- ferroelectric orthorhombic HfO2, F_{O}-Y_{Hf} complex, charge +1, spin 1/2, on the O site with 3 Hf at a mean 2.10 Å, about C1 symmetry, nucleus: Hf with 7 O at 2.04 to 2.22 Å, 2.17 Å from the atom with the most spin: PBEsol on HSE06 geometries (remark: the electron may be partly the host's own; the isotropic part lacks core polarization) isotropic ¹⁷⁷Hf hyperfine coupling a -14.7 MHz, axial ¹⁷⁷Hf hyperfine coupling b (A∥ = a + 2b) 0.42 MHz